ordered In0.6Al0.4P0.2Sb0.8 (Cm); r2SCAN; length of lattice vector a: 14.67 Å; cell length b: 4.418 Å; length of lattice vector c: 10.82 Å; theoretical density: 4.988 g/cm3; average nearest-neighbor distance ⟨dNN⟩: 2.620 Å; lattice parameter β (conventional cell): 119.6 deg
Rb2Ag2ZrSe2Te2 (C2), neutral Te(Ag) (site 2 of 2), 36-atom host supercell; HSE06; average outward relaxation of the first-neighbor shell around the defect: 0.382 Å; maximum host-atom displacement: 0.511 Å
Nb2BAs (P63/mmc), Sn substituting for As, 1 in 8; r2SCAN; length of lattice vector a: 3.387 Å; length of lattice vector c: 12.16 Å; average nearest-neighbor distance at the 6-coordinate dopant site: 2.766 Å; volume change per atom: 1.286 %
Sn3Ge2SiN8 (R3m), C substituting for N (site 1 of 4), 1 in 32; r2SCAN; net magnetic moment of the simulation cell (spin only): 1 Bohr magnetons; largest local spin magnetic moment μ_spin: 0.306 Bohr magnetons
ordered Sn0.4Ge0.6 (C2/m), B(Ge) (site 2 of 3), on 1 of 18 sublattice sites; LDA (remark: doubtful: it includes the strain energy of another functional's geometry); substitution energy E_sub: 1.47 eV
Ba2VN3 (barium vanadium nitride) (Cmcm), neutral v(Ba), 36-atom host supercell; DD-RSH-CAM (remark: doubtful); calculated maximum bandgap in the neighbourhood of the Fermi energy: 1.146 eV; calculated ε(lowest unoccupied) − ε(highest occupied): 1.146 eV
Ti-V-Co compound Ti3VCo4 (P4/mmm); PBEsol; average DOS within approximately ±0.4 eV of the Fermi level: 1.167 states/eV per atom; spin polarization near the Fermi level: 20.20 %; largest local spin magnetic moment μ_spin: 1.043 Bohr magnetons
Zr3Ge2SiN8 (Imm2), Nb(Zr) (6-fold site), on 1 of 6 sublattice sites; PBEsol; calculated maximum bandgap in the neighbourhood of the Fermi energy: 0.851 eV; calculated ε(lowest unoccupied) − ε(highest occupied): 0.000 eV